DFT results

| formula | space group | case | functional | average transverse strain [%] |
|---|---|---|---|---|
| 1T-HfS2 | P-3m1 | -0.75% uniaxial strain along [11-20] | r2SCAN+D3(BJ) | 0.135 |
| Hg2SeTe | P3m1 | +1.5% uniaxial strain along [1-100] | r²SCAN | -0.551 |
| Ba3V2O8 | R-3m | -1.5% uniaxial strain along [1-100] | r²SCAN | 0.458 |
| K2TlVSe4 | #121 | -1% [001] uniaxial strain | HSE06 | 0.159 |
| CdIn2SnO6 | #146 | +1.5% [1-100] uniaxial strain | r²SCAN | -0.537 |
| ordered Mg0.5Zn0.5O | #123 | +1% [110] uniaxial strain | r²SCAN | -0.300 |
| HfTiSi | #129 | +2.4% [110] uniaxial strain | r²SCAN | -0.466 |
| 3R beta-CuCNS | - | +2% [11-20] uniaxial strain | r²SCAN | -0.599 |
| Zr2CO | #166 | -0.5% [0001] uniaxial strain | r²SCAN | 0.131 |
| 1T-zirconium ditelluride | #164 | +4.5% [1-100] uniaxial strain | r2SCAN+D3(BJ) | -0.911 |
| ScAl2N3 | #187 | -0.75% [1-100] uniaxial strain | HSE06 | 0.268 |
| K2BaSnI6 | #146 | -1.6% [11-20] uniaxial strain | HSE06 | 0.649 |
| Sn2PtS3Se3 | #156 | +1.2% [0001] uniaxial strain | r2SCAN+D3(BJ) | -0.103 |
| chalcopyrite silver aluminium sulfide | #122 | +2% [001] uniaxial strain | r²SCAN | -0.793 |
| In3GaP3Sb | R3m | -1.5% uniaxial strain along [1-100] | r²SCAN | 0.396 |
| CdI2-type palladium ditelluride | - | -0.75% [0001] uniaxial strain | r²SCAN | 0.143 |